Simulation summary

transition-state theory on HSE06-D3(BJ)//r2SCAN+rVV10 predicts that tricarbonyl(trimethylenemethane)ruthenium adsorbed on a full inhibitor layer of tris(dimethylamino)(methyl)silane (bound by SiMe(NMe2)3 + H* → SiC5H15N2* + C2H7N; 0.7 per nm²) on methylated amorphous SiO2 with 2.8 Si-CH3/nm² and 1.4 OH/nm² (model of SiOCH) (1.45 nm² cell) (remark: not checked against measurements; one patch of a glass that a learned potential made; the slab may have a lower form; with estimated vibrations) has a decadic logarithm of the molecular desorption rate constant in s⁻¹ at 150 °C of 11.3 and a decadic logarithm of the molecular desorption rate constant in s⁻¹ at 250 °C of 12.5.